We ran rev-vdW-DF2 on the surface reaction SiH2N(CH3)2(a) → N(CH3)2(a) + SiH2(a) over Si-terminated IrSi(011) (axes b < a < c) and found that its N-Si distance in the transition state (breaking bond) is 2.56 Å, its magnitude of the transition state's imaginary frequency (rigid slab) is 146 cm-1, its net Bader charge on the adsorbate in the transition state is 0.08 e and its zero-point correction to the forward barrier is -0.02 eV.
We ran rev-vdW-DF2 on SiHN(C(CH3)(NCH(CH3)2))(CH(CH3)2)* → iPr-amd* + SiH* on Cu(111) (iPr-amd: N,N'-diisopropylacetamidinate) and found that its N-Si distance in the transition state (breaking bond) is 2.70 Å, its magnitude of the transition state's imaginary frequency (rigid slab) is 86 cm-1, its net Bader charge on the adsorbate in the transition state is -0.13 e and its zero-point correction to the forward barrier is -0.07 eV.
We ran rev-vdW-DF2 on the reaction SiHN(C(CH3)(NCH3))(CH3)* → Me-amd* + SiH* on Si-terminated CoSi2(111) (Me-amd: N,N'-dimethylacetamidinate) and found that its N-Si distance in the transition state (breaking bond) is 2.60 Å, its magnitude of the transition state's imaginary frequency (rigid slab) is 162 cm-1, its net Bader charge on the adsorbate in the transition state is -0.46 e and its zero-point correction to the forward barrier is -0.05 eV.
We ran rev-vdW-DF2 on the surface reaction SiI3N(C(CH3)(NCH(CH3)2))(CH(CH3)2)(ads) → iPr-amd(ads) + SiI3(ads) on NiSi2(111) with Si termination (iPr-amd: N,N'-diisopropylacetamidinate) and found that its N-Si distance in the transition state (breaking bond) is 3.02 Å, its magnitude of the transition state's imaginary frequency (rigid slab) is 51 cm-1, its net Bader charge on the adsorbate in the transition state is -0.88 e and its zero-point correction to the forward barrier is -0.05 eV.
When SiN* + * → N* + Si* on Ir(111), with * a surface site is calculated with rev-vdW-DF2, the N-Si distance in the transition state (breaking bond) is 2.28 Å, the magnitude of the transition state's imaginary frequency (rigid slab) is 154 cm-1, the net Bader charge on the adsorbate in the transition state is 0.12 e and the zero-point correction to the forward barrier is -0.01 eV.
We ran rev-vdW-DF2 on the reaction SiClN(CH3)2* → N(CH3)2* + SiCl* on Si-terminated NbSi2(10-12) and found that its N-Si distance in the transition state (breaking bond) is 2.69 Å, its magnitude of the transition state's imaginary frequency (rigid slab) is 137 cm-1, its net Bader charge on the adsorbate in the transition state is -0.90 e and its zero-point correction to the forward barrier is -0.05 eV.
When the reaction SiCl3N(C(CH3)(NCH3))(CH3)* → Me-amd* + SiCl3* on Co/Si-terminated CoSi(100) (Me-amd: N,N'-dimethylacetamidinate) is calculated with rev-vdW-DF2 (remark: DFT didn't follow the whole path), the N-Si distance in the transition state (breaking bond) is 1.75 Å, the magnitude of the transition state's imaginary frequency (rigid slab) is 110 cm-1, the net Bader charge on the adsorbate in the transition state is -0.16 e and the zero-point correction to the forward barrier is -0.02 eV.
We ran rev-vdW-DF2 on the surface reaction SiHN(C(CH3)(NCH3))(CH3)(ads) → Me-amd(ads) + SiH(ads) on δ-Ni2Si(100) (Ni termination, b < a < c) (Me-amd: N,N'-dimethylacetamidinate) and found that its N-Si distance in the transition state (breaking bond) is 2.76 Å, its magnitude of the transition state's imaginary frequency (rigid slab) is 142 cm-1, its net Bader charge on the adsorbate in the transition state is 0.04 e and its zero-point correction to the forward barrier is -0.03 eV.
We ran rev-vdW-DF2 on the splitting of surface-bound SiH2N(CH3)2 into surface-bound N(CH3)2 and SiH2 on the Si-terminated (210) face of HfSi (b shortest, a longest) and found that its N-Si distance in the transition state (breaking bond) is 2.88 Å, its magnitude of the transition state's imaginary frequency (rigid slab) is 17 cm-1, its net Bader charge on the adsorbate in the transition state is -0.88 e and its zero-point correction to the forward barrier is -0.08 eV.
We ran rev-vdW-DF2 on the reaction SiH2N(CH3)2* → N(CH3)2* + SiH2* on Si/Ti-terminated C54-TiSi2(131) (axes a < b < c) and found that its N-Si distance in the transition state (breaking bond) is 2.43 Å, its magnitude of the transition state's imaginary frequency (rigid slab) is 159 cm-1, its net Bader charge on the adsorbate in the transition state is -0.52 e and its zero-point correction to the forward barrier is -0.05 eV.